Compound, Case, Functional, Remark, Calculated E_LUMO − E_HOMO at Γ for the starting cell without the molecule [eV], Calculated HOMO–LUMO gap of the reactant-complex cell at Γ [eV], Calculated cell bandgap at the Γ point after the reaction [eV]
a-Hf2Si2O5N2, "reaction Si-O + NH3 → Si-NH2 + H-O of one molecule with one Si-O bond, at one 1.61 Å bond picked for a low product, with the attacked Si bonded to 3 O and 1 N, and the leaving O to 1 Si and 1 Hf at an angle of 97° to the bond", r2SCAN+rVV10, a learned potential made the glass, 3.65, 3.64, 3.49